- B on Ge's site with added H near the interface of GeO2 on Ge(001), 3.6 Å into the Ge from interface 1: r2SCAN meta-GGA (remark: one site in one model; one charge is only metastable; the same calculation in HSE06 missed its lab check) -1/-2 CTL with respect to the VBM of Ge 0.41 eV